| formula | symmetry | case | functional | remark | result |
|---|---|---|---|---|---|
| Ti5Al2C3 | R-3m, #166 | isolated Ta impurity | r2SCAN | - | Ta solution energy E_sol -0.63 eV; solution enthalpy ΔH_sol of Ta at the solid solubility limit -0.19 eV; change in crystal volume on incorporating a single tantalum impurity 1.3 Å^3 |
| Tl9SmTe6 | I4/m | - | HSE06 | 4f levels left out | theoretical Eg 0.75 eV |
| Ca3Pt3Ga | Cmcm, #63 | F at an interstitial site | r2SCAN | - | Eb of one added F atom 5.16 eV; excess volume of the cell with one added F atom over the pristine cell 7.4 Å^3; change in total cell magnetisation on addition of one fluorine atom 0.00 Bohr magnetons |
| Mn3SiC | Cmcm | (130) surface | RPBE | - | E_ads(H) from RPBE -0.53 eV; E_ads(N) from RPBE -0.16 eV; difference in energy of adsorption (H minus N) at the GGA-RPBE level -0.364 eV |
| ZrPd2 | I4/mmm | (001) surface | r2SCAN | - | surface energy σ 1.71 J/m2 |
| Bi4GeSe7 | P-3m1, #164 | Cu at an interstitial site | the study of a defect (r²SCAN+rVV10, against HSE06's band edges) | - | formation energy of the defect with the Fermi level at mid-gap, under growth conditions that favour it 0.39 eV; interstitial formation energy at mid-gap (elemental reference) 0.24 eV |
| Ca2MgTeO6 | C2/m, #12 | (11-1) surface plane | r2SCAN | with the H2O split | H2O adsorption energy at a metal or metalloid cation site -1.66 eV; E_ads(CO) − E_ads(H2O) on a metal or metalloid ion 1.29 eV |
| Cu2GeTe3 | Imm2, #44 | (011) surface plane | r²SCAN+rVV10 | - | surface energy σ 0.54 J/m2 |
| ordered MgSe0.8S0.2 | Immm, #71 | - | HSE06 | - | average volume per atom 19.9 Å^3/atom |
| Zn16Be16Te31Se | Imm2 | - | HSEsol | - | average volume per atom 24.6 Å^3/atom |
| SmAuSb2 | P4/nmm, #129 | - | r²SCAN+rVV10 | - | average volume per atom 24.5 Å^3/atom |
| Fe2Al3Si3 | P21/c, #14 | - | r2SCAN | - | shear elastic modulus 100 GPa; modulus of elasticity 247 GPa |
| monoclinic FeAsO4 | - | - | r²SCAN+rVV10 | - | lowest optical phonon frequency at Γ 82 cm-1 |
| TiW7 | P4/mmm, #123 | (201) surface plane | r2SCAN | - | surface energy σ 3.70 J/m2 |
| Bi7RhBr8 | P21/c, #14 | (011) surface plane | r²SCAN+rVV10 | - | surface energy σ 0.18 J/m2 |
| CuMgInTe3 | Cm, #8 | - | derived from a search for surface states (r²SCAN+rVV10) | may differ on a face or cut of like energy | surface band gap as a percentage of the bulk gap at the semi-local level 100 % |